Simulation summary

Compound; Space group; Case; Functional; Remark; Result
non-crystalline In-Zn oxide of metal composition In:Zn = 5:1; -; In atom (bonded to 5 O at 2.06 to 2.17 Å), quenched sample no. 3, free of defects; r2SCAN meta-GGA; "such values missed their lab check, which had only other elements; a learned potential made the glass"; "C_Q(¹¹⁵In) 235 MHz; asymmetry parameter of the nuclear quadrupole interaction 0.73"
SiH2I on CH2CHCH2-precovered (2.9 nm⁻²) Ni-terminated δ-Ni2Si(100), b<a<c; -; slab cell with a surface area of 1.05 nm²; rev-vdW-DF2; -; "Bader charge on the adsorbate (net) 0.01 e; change in work function due to adsorption 0.12 eV; wavenumber of the stiffest harmonic adsorbate mode 2096 cm-1"
hexagonal WC; P-6m2, No. 187; Au at an interstitial site (Au_i); r2SCAN meta-GGA; "not checked against measurements; it pushes an atom of C off its site"; dissolution energy of Au, referenced to bulk Au 13.70 eV
non-crystalline In-Ga oxide of metal composition In:Ga = 2:1; -; In atom (bonded to 5 O at 2.07 to 2.25 Å), quenched sample no. 4, free of defects; HSE06 on r²SCAN geometries; "such values missed their lab check, which had only other elements; a learned potential made the glass"; C_Q(¹¹⁵In) -285 MHz